Task: estimate the r2SCAN result for an O vacancy with added NH near the interface of amorphous Al2O3 on ZnO(11-20) (0.5 Å from interface 1 on the amorphous Al2O3 side) (remark: one site in one model; one charge is only metastable; the glass itself may hold the carrier; the passivant doesn't stay bonded at the defect; the same calculation in HSE06 missed its lab check).
Answer: thermodynamic charge transition level ε(+1/0) referenced to the ZnO valence band maximum 0.01 eV